{"compound": "YPt₃Ga₄", "space_group": "P4/mmm", "method": "r2SCAN+SOC", "V/N [A^3/atom]": 18.1}